Simulation summary

We ran HSE06 on Ag2HfF6 (P-3m1) and found that its magnetization M is 0.0 μ_B/atom. When LiTl2O2F3 (R-3m) is calculated with r2SCAN+rVV10, the E_f is -1.6 eV per atom.